DFT-r2SCAN gives YbPt in Pm-3m (+1.2% biaxial strain in the (111) plane) a strain energy of 2.981 meV atom⁻¹ and a mean in-plane stress σ_∥ (positive = tensile) of 1.826 GPa.

PET-OMat-S (machine-learned potential) predicts that Ca2CdAsSb in Cmc21 (remark: without LO-TO splitting) has a highest phonon wavenumber at q = 0 (without LO–TO splitting) of 208 cm⁻¹.

PET-OMat-S (machine-learned potential) predicts that VSiGe in P3112 has a formation energy per atom of -0.3 eV atom⁻¹.

DFT-PBEsol gives Ba3In2Bi4 in C2/m (+1.5% uniaxial strain along [001]) an average volume per atom of 37 Å3/atom.

DFT-r2SCAN gives BaSrLaTaO6 in Cm an average volume per atom of 16 Å3/atom.

PET-OMat-S+D3(BJ) (machine-learned potential) predicts that K3Li2Nb5O15 in P4/mbm (-1.5% biaxial strain in the (110) plane) has a strain energy of 6.662 meV atom⁻¹ and a mean in-plane stress σ_∥ (positive = tensile) of -5.528 GPa.

DFT-r2SCAN predicts that Fe13Ge3 in Pm-3m (+1.5% uniaxial strain along [111]) has a DOS near E_F (about ±0.4 eV) of 0.663 states/eV per atom, a DOS spin polarization near E_F of -42.85 % and a maximum spin magnetic moment on a single atom of 2.773 μ_B.

LAK gives Ta2W9Mo in P-3m1 a DOS near E_F (about ±0.4 eV) of 0.350 states/eV per atom.

DFT-PBEsol gives Fe4Pt3Ni in Pmmm a ρ_calc of 14.08 g/cm3, a mean nearest-neighbor separation of 2.581 Å, a lattice parameter a of 3.705 Å, a lattice parameter b of 3.726 Å, a unit cell dimension c of 7.410 Å and an average distance from the Pt site to its first coordination shell of 2.742 Å.

HSE12s gives Zn2InSb2 in I4/mmm (-1.2% biaxial strain in the (110) plane) an average volume per atom of 25 Å3/atom.

DFT-r2SCAN predicts that ScInPbCl6 in P312 has a computed bandgap of 3.2 eV.

mBJ predicts that Cs2BaClI3 in Immm (remark: doubtful) has a direction-averaged hole mass m_h (harmonic mean) of 4.029 m0.